an interstitial O2 molecule in amorphous InGaZnO4 of low density (5.24 g/cm³), mean over sites beside voids | r2SCAN + transition-state theory (remark: a learned potential made the glass; not checked against measurements; only 4 of 8 sites gave a value; it may sooner change its charge at most sites; a lower hop is often missed; one hop doesn't show how mobile it is) | log10 of the hop frequency (s⁻¹) of O2 over its lowest migration barrier at 100 °C, q = 0 -12.8 | log10 of the hop frequency (s⁻¹) of O2 over its lowest migration barrier at 250 °C, q = 0 -6.1 | log10 of the hop frequency (s⁻¹) of O2 over its lowest migration barrier at 400 °C, q = 0 -2.3